r2SCAN on HSE06 geometries predicts that Al on Si's site next to vanadium (V, which isn't a vacancy) on Si's site in 4H-SiC (P63mc) (4H polytype, charge -1, spin 1/2, on the hexagonal site of Si and the quasi-cubic site of Si, about Cs symmetry, nucleus: V with 4 C at 1.92 to 1.98 Å, part of the defect and with the most spin) has an atomic spin population (Voronoi partitioning) of 0.979 electrons.
RPBE//rev-vdW-DF2 predicts that *CH₃CH₂OH → *CH₂CH₂OH + *H on Ru(0001) predosed with fluorine to 11.8 atoms nm⁻² (surface cell area 1.02 nm²) (remark: not checked against measurements) has a ΔE of reaction with adsorbates at infinite separation of 2.18 eV.
HSE06 hybrid DFT gives C on B's site next to interstitial H in h-BN (P63/mmc) (at the measured lattice, charge +1, spin 1/2, about C3v symmetry, nucleus: N with 1 C at 1.43 Å and 2 B at 1.47 Å, 2.03 Å from the atom with the most spin, mean of 3 alike) (remark: this charge is never the stable one) a principal component of A(¹⁴N) with the smallest absolute value of 1.86 MHz, an intermediate-magnitude principal value of the ¹⁴N hyperfine tensor of 2.15 MHz, a largest-magnitude principal component of the nitrogen-14 hyperfine interaction of 28.5 MHz and a core-polarization contribution to the ¹⁴N isotropic hyperfine coupling constant of -8.70 MHz.
HSE06 hybrid DFT gives N on O's site next to Si on Zr's site in monoclinic ZrO2 (P21/c) (in its lowest form at each charge) (remark: not checked against measurements) a relaxation volume at charge -1, Fermi level at the top of the valence band of 2.5 Å³, a relaxation volume for q = -1, EF at the CBM of 3.1 Å³, a strain derivative of the defect formation energy, dE_f/dε, for biaxial tension in the (001) plane, q = -1, EF at the VBM of 67 meV/% and a dE_f/dε (uniaxial stress ∥ [100], tensile ε > 0, q = -1, EF = E_VBM) of -14 meV/%.